Calculated properties

* Hf₂Ni₂Cu (P4/mbm, tetragonal): r2SCAN average volume per atom 15 Å3/atom
* CsRbMnF6 (F-43m): HSE06 calculated E_g 5.6 eV
* C₂₄H₂₀N₆O₂ (P-1, triclinic): r2SCAN+rVV10 elastic tensor component C24 -6.3 GPa, elastic tensor component C25 2.3 GPa, elastic tensor component C26 -7.6 GPa, elastic tensor component C34 -5.3 GPa, elastic tensor component C35 5.4 GPa, elastic tensor component C36 -5.9 GPa
* alarsite (aluminum arsenate): r2SCAN with spin–orbit coupling valence-band spin splitting 0.00 meV, conduction-band spin splitting 0.00 meV
* K₃LaAc₂Te₆ (C2/m, monoclinic): r2SCAN+rVV10 mean net atomic charge of K from Bader analysis 0.80 e, mean net atomic charge of La from Bader analysis 1.78 e, mean net atomic charge of Ac from Bader analysis 1.92 e, mean net atomic charge of Te from Bader analysis -1.34 e
* Ta₄C₂PS (P-6m2, hexagonal): r2SCAN average atomic basin volume of tantalum from Bader analysis 12.1 Å³, average atomic basin volume of carbon from Bader analysis 11.5 Å³, average atomic basin volume of phosphorus from Bader analysis 18.4 Å³, average atomic basin volume of sulfur from Bader analysis 18.9 Å³
* C₂₀H₁₆N₄O₄ (P-1, triclinic): r2SCAN+rVV10 electron DOS effective mass 6.9 m_0, 300 K effective density of conduction-band states N_C 4.5e+20 per cm³, energy difference between the first and second conduction bands 0.00 eV, m_h* 8.6 m_0, density of states effective mass of holes 12 m_0, N_v at 300 K 1.1e+21 per cm³
* FeScIn₂O₆ (R3, rhombohedral): r2SCAN+U elastic tensor component C11 319 GPa, elastic tensor component C12 161 GPa, elastic tensor component C13 122 GPa, elastic tensor component C33 247 GPa, elastic tensor component C44 75.8 GPa, elastic tensor component C14 9.2 GPa
* Th2GeSe (R-3m): r2SCAN+rVV10 density of states at the Fermi level 0.62 per eV per atom
* Lu₄Ir₇Ge₆ (Im-3m, cubic): r2SCAN B_0 183 GPa
* SrRuRhGe₂ (I-4m2, tetragonal): r2SCAN (remark: metallic, and in good metals electrons carry most of the heat) Pugh's ratio B/G 1.50, speed of sound (longitudinal) 4.73 km s⁻¹, transverse sound velocity 2.81 km s⁻¹, Debye sound velocity v_D 3.11 km s⁻¹, Debye temperature θ_D 347 K, κ_ph,min 0.81 W/m·K
* Sc₂Ni₆B (R-3m, rhombohedral): r2SCAN hyperbolic bandwidth 0.00 eV, average interband dielectric loss factor ε″ over the 800–2500 nm band 32
* Y₂RhIrZn (Imm2, orthorhombic): r2SCAN real part of the dielectric constant at a wavelength of 633 nm 0.76, imaginary part of the dielectric function at 633 nm 15
* CaAu₂Ge₂ (I4/mmm, tetragonal): r2SCAN ρ × λ (worst axis) 17.1 ×10⁻¹⁶ Ω m²
* SrVSeO₆ (P-31c, trigonal): r2SCAN Pugh's ratio B/G 2.23, speed of sound (longitudinal) 6.32 km s⁻¹, transverse sound velocity 3.34 km s⁻¹, Debye sound velocity v_D 3.74 km s⁻¹, Debye temperature θ_D 476 K, κ_ph,min 1.3 W/m·K
* Cs₂RbYF₆ (Fm-3m, cubic): r2SCAN with spin–orbit coupling valence-band spin splitting 0.00 meV, valence-band linear Rashba/Dresselhaus spin-splitting coefficient 0.00 eV Å, conduction-band spin splitting 0.00 meV, spin-splitting coefficient α for conduction electrons 0.00 eV Å